{"compound": "RuCu3Al8", "space_group": "C222", "system": "+1% biaxial strain in the (010) plane", "method": "PBE", "electronic density of states near the Fermi level (within about 0.4 eV) [states/eV per atom]": 0.403}